DFT results

Within optB88-vdW, W3NbSe2S2Te4 (No. 6) (remark: doubtful) is found to have a density of states within about 0.4 eV of the Fermi level of 0.300 states/eV per atom.

Substitutional Ga on the Sn site in β-Sn3N4 (No. 176) (1 in 12) was studied in PBEsol (remark: doubtful: the cell isn't fully relaxed), where its substitution energy equals 0.27 eV.

CuPdSi4 (No. 166) was studied in r²SCAN+rVV10, where its volume equals 15.2 Å³/atom.

GaIn2Li4As (No. 12) was studied in PBEsol, where its volume equals 17.2 Å³/atom.

Within PET-MAD-S 1.6 (machine-learned potential), W3Nb3C5 (No. 8) is found to have a bulk modulus of 101 GPa.

Cr3Si-type AlMo3 was studied in LDA, where its Poisson's ratio (Hill average) equals 0.274, its longitudinal speed of sound in a polycrystal equals 6.909 km/s, its transverse speed of sound in a polycrystal equals 3.852 km/s and its elastic Debye temperature equals 520.9 K.

Within rev-vdW-DF2, AgScP2S6 (No. 163) is found to have a hole mass (harmonic mean over directions) of 2.096 m_e.

Au4GaBa (No. 191) was studied in PBEsol, where its volume equals 22.9 Å³/atom.

Within SevenNet-0+D3(BJ) (machine-learned potential), substitutional In on the Ge site in TiGeO4 (No. 65) (1 in 4) is found to have a substitution energy of 2.01 eV.

Within r2SCAN, TlCsO (No. 2) is found to have a highest zone-centre vibration of the computed cell of 371.1 cm⁻¹.

Within PBEsol, ordered Hf0.5Zr0.25Ti0.25O2 (No. 111) is found to have a lattice constant a of 5.024 Å and a lattice constant c of 5.037 Å.

Within r2SCAN, the (10-10) face of hcp Ni (8.6 Å film) is found to have a work function of 4.74 eV. When Ni (Fm-3m) is measured, the work function is 5 eV (approximate value, photoelectric).

Within PBE, a neutral missing Al atom (next to 1 As and 3 Sb) in ordered AlP0.25As0.25Sb0.5 (No. 160) (32-atom cell) is found to have a mean outward shift of the defect site's first shell of neighbours of -0.284 Å and a largest shift of a host atom of 0.339 Å.

C substituting for Ga in GaS (R-3m) (12.5% C) was studied in r²SCAN+D3(BJ), where its lattice constant a equals 3.552 Å, its lattice constant c equals 22.60 Å, its mean distance from the doped site to its 4 nearest neighbours equals 1.994 Å and its change in volume per atom equals -4.579 %.

Within BLYP, a neutral Cd vacancy in defect chalcopyrite CdGa2Se4 (I-4) (35-atom cell) (remark: doubtful: the moment doesn't fit the electron count, so bands are partly filled on this k-mesh) is found to have a net spin moment of the cell of 1.23 μB and a largest spin moment on one atom of 0.144 μB.

Within rev-vdW-DF2, ordered GeSe0.5Te0.5 (No. 11) is found to have a volume of 25.6 Å³/atom.

Li4SeSO8 (No. 2) was studied in r2SCAN, where its mean electron mass equals 1.01 m_e.

ordered Mg0.5Zn0.5SnO3 (No. 26) was studied in PBE, where its energy of formation equals -1.75 eV/atom.

The (110) surface of SiO2 (I-4) (6.2 Å film) was studied in LDA, where its mean distance to the nearest neighbour equals 1.584 Å, its distance between the film's outermost nuclei equals 5.198 Å and its shortest distance between two atoms equals 1.522 Å.

Within r2SCAN, Rh3LuB2 (No. 191) is found to have a density of states within about 0.4 eV of the Fermi level of 0.350 states/eV per atom.

Within HSE06@PBE, substitutional Pb on the Na site (11-fold site) in Na3As-type Na3Sb (1 in 18) is found to have a net spin moment of the cell of 1 μB and a largest spin moment on one atom of 0.118 μB.

Substitutional Cl on the S site in pyrite-type RuS2 (1 in 32) was studied in PBEsol, where its computed gap between filled and empty levels equals 0.000 eV.

Within LDA, the (100) face of ordered Ga0.5Al0.5As (No. 31) (6.1 Å film) is found to have an electron affinity of 5.09 eV.

Within LDA, a (101) slab of NiMo (about 11 Å thick ({111} on the underlying cubic axes), with Ag for the outermost Ni) is found to have a density of states within about 0.2 eV of the Fermi level of 1.116 states/eV per atom.